compound  system  functional  remark  average Born effective charge of O along the a axis [e]  average Born dynamical charge of O along b [e]  site-averaged BEC of O along c [e]
(Sr, Hf) co-substituted perovskite CaTiO<sub>3</sub> (2 Sr on Ca sites and 2 Hf on Ti sites per 8 formula units)  monoclinic Cc, single special quasirandom structure at zero stress, pseudocubic axes a ≤ b ≤ c  PBEsol on r2SCAN+rVV10 geometries  not checked against measurements  -2.94  -2.94  -2.74